First-principles data

Q: What does r2SCAN give for a Zn atom (bonded to 4 O and 1 H; to 5 O without the defect; 1.78 Å from the defect) at an O vacancy holding one H (charge +1; as H on metal; the missing O was bonded to 1 Ga and 3 Zn; nearest metals Zn at 1.7 Å, Zn at 2.0 Å, Ga at 2.1 Å, Zn at 2.9 Å and Ga at 3.4 Å) in amorphous gallium-zinc oxide (1:1 Ga:Zn) (remark: not checked against measurements; a learned potential made the glass; without the cell's charged background, about 0.2 eV higher per unit of positive charge; with the core hole its sign may differ)?
A: The initial-state contribution to the Zn 1s binding energy shift from the average over Zn atoms in the defect-free film is 0.38 eV and the initial-state chemical shift of the Zn 1s XPS binding energy from the same atom's defect-free value is 0.67 eV.